Calculated properties

According to DFT-r2SCAN, W2CSi (Pmn21, #31) has a ΔHf of 0.09 eV per atom.

At the DFT (LDA) level, SnNi4Y (Cmmm, #65) shows a ΔHf of -0.44 eV per atom.